DFT results

V2Pt3 in I4/mmm / HSE06 / elastic tensor component C33: 442.0 GPa / elastic tensor component C44: 130.0 GPa / Hill-averaged Poisson ratio: 0.292 / aggregate compressional wave velocity V_P: 5.241 km/s / transverse sound velocity v_t of the polycrystalline aggregate: 2.841 km/s / Debye temperature from elastic constants: 390.9 K
NbTi3CN3 in P3m1 / PBEsol / elastic tensor component C33: 733.2 GPa / elastic tensor component C44: 79.30 GPa / highest spin magnetic moment among all atomic sites: 0.199 μB / Hill-averaged Poisson ratio: 0.281 / aggregate compressional wave velocity V_P: 8.762 km/s / transverse sound velocity v_t of the polycrystalline aggregate: 4.838 km/s
LiSrAs in P4/nmm / GAM / elastic tensor component C33: 46.44 GPa / elastic tensor component C44: 27.45 GPa / Hill-averaged Poisson ratio: 0.198 / aggregate compressional wave velocity V_P: 4.204 km/s / transverse sound velocity v_t of the polycrystalline aggregate: 2.580 km/s / Debye temperature from elastic constants: 290.4 K
In4GaAsSb4 in R3m / PBEsol / elastic tensor component C33: 87.76 GPa / elastic tensor component C44: 20.34 GPa / Hill-averaged Poisson ratio: 0.290 / empirical Vickers hardness estimate: 3.407 GPa / aggregate compressional wave velocity V_P: 3.676 km/s / transverse sound velocity v_t of the polycrystalline aggregate: 2.000 km/s
Ca2HgNBi in P4/mmm / PBEsol / elastic tensor component C33: 98.75 GPa / elastic tensor component C44: 38.79 GPa / Hill-averaged Poisson ratio: 0.275 / aggregate compressional wave velocity V_P: 3.765 km/s / transverse sound velocity v_t of the polycrystalline aggregate: 2.097 km/s / Debye temperature from elastic constants: 249.2 K
LaAgTe in P4/nmm / PBEsol / elastic tensor component C33: 73.72 GPa / elastic tensor component C44: 1.48 GPa / Hill-averaged Poisson ratio: 0.420
HfTa2NbC4 in P4/mmm / PBEsol / elastic tensor component C33: 690.3 GPa / elastic tensor component C44: 181.7 GPa / Hill-averaged Poisson ratio: 0.218 / aggregate compressional wave velocity V_P: 6.913 km/s / transverse sound velocity v_t of the polycrystalline aggregate: 4.150 km/s / Debye temperature from elastic constants: 610.1 K
Y2O2Te in I4/mmm / PBEsol / elastic tensor component C33: 132.4 GPa / elastic tensor component C44: 24.75 GPa / Hill-averaged Poisson ratio: 0.282 / aggregate compressional wave velocity V_P: 4.912 km/s / transverse sound velocity v_t of the polycrystalline aggregate: 2.708 km/s / Debye temperature from elastic constants: 339.1 K
CaMnRhP2 in I-4m2 / HSE06 / elastic tensor component C33: 116.7 GPa / elastic tensor component C44: 85.62 GPa / Hill-averaged Poisson ratio: 0.175 / aggregate compressional wave velocity V_P: 6.352 km/s / transverse sound velocity v_t of the polycrystalline aggregate: 3.988 km/s / Debye temperature from elastic constants: 528.9 K
LiTi2IO6 in R3 / PBEsol / elastic tensor component C33: 156.9 GPa / elastic tensor component C44: 80.20 GPa / Hill-averaged Poisson ratio: 0.321 / aggregate compressional wave velocity V_P: 6.325 km/s / transverse sound velocity v_t of the polycrystalline aggregate: 3.248 km/s / Debye temperature from elastic constants: 485.4 K
Ti6Al2P in P-62m / PBEsol / elastic tensor component C33: 157.2 GPa / elastic tensor component C44: 90.56 GPa / Hill-averaged Poisson ratio: 0.287 / aggregate compressional wave velocity V_P: 7.137 km/s / transverse sound velocity v_t of the polycrystalline aggregate: 3.902 km/s / Debye temperature from elastic constants: 515.7 K
Nb4AlGeC2 in P-6m2 / PBEsol / elastic tensor component C33: 284.2 GPa / elastic tensor component C44: 159.8 GPa / Hill-averaged Poisson ratio: 0.263 / aggregate compressional wave velocity V_P: 6.825 km/s / transverse sound velocity v_t of the polycrystalline aggregate: 3.870 km/s / Debye temperature from elastic constants: 529.1 K
Ni3Al2Bi in P-6m2 / PBEsol / elastic tensor component C33: 255.2 GPa / elastic tensor component C44: 43.94 GPa / Hill-averaged Poisson ratio: 0.313 / aggregate compressional wave velocity V_P: 5.089 km/s / transverse sound velocity v_t of the polycrystalline aggregate: 2.657 km/s / Debye temperature from elastic constants: 355.2 K
GaAl2BSb4 in R3m / PBEsol / elastic tensor component C33: 130.8 GPa / elastic tensor component C44: 29.27 GPa / Hill-averaged Poisson ratio: 0.265 / empirical Vickers hardness estimate: 4.982 GPa / aggregate compressional wave velocity V_P: 4.572 km/s / transverse sound velocity v_t of the polycrystalline aggregate: 2.585 km/s
BaSrPBr in R3m / PBEsol / elastic tensor component C33: 56.32 GPa / elastic tensor component C44: 11.78 GPa / Hill-averaged Poisson ratio: 0.283 / aggregate compressional wave velocity V_P: 3.462 km/s / transverse sound velocity v_t of the polycrystalline aggregate: 1.905 km/s / Debye temperature from elastic constants: 196.5 K
YW2B6 in P6/mmm / PBEsol / elastic tensor component C33: 327.0 GPa / elastic tensor component C44: 189.9 GPa / Hill-averaged Poisson ratio: 0.256 / aggregate compressional wave velocity V_P: 6.933 km/s / transverse sound velocity v_t of the polycrystalline aggregate: 3.972 km/s / Debye temperature from elastic constants: 622.0 K